LaScAl2O6 (space group Imm2) / MACE-MPA-0 (machine-learned potential) / frequency of the lowest Γ-point optical mode (negative values denote imaginary frequencies): -117.0 1/cm
TiNb2N3 (space group P-3m1), in the ZrNb2N3 lattice / optB88-vdW / N(E) within ~0.2 eV of E_F: 0.530 states/eV per atom